Compound & Symmetry & Functional & E_f [eV/atom] \\
\hline
CsRbInGa2 & #139 & DFT-r2SCAN & -0.23 \\